Compound, Symmetry, Case, Theory, Frequency of the lowest Γ-point optical mode (negative values denote imaginary frequencies) [cm^-1]
Ba3Sb2O8, R-3m, -2.4% biaxial strain in the (0001) plane, DFT-PBEsol, -54.85
ordered PbS0.5Se0.5, P-4m2, -, DFT (r2SCAN), -38.53
B2 CoGa, Pm-3m, +1% biaxial strain in the (111) plane, DFT (LDA), 236.3
Au5Y, P-62m, -, HISS, 44.36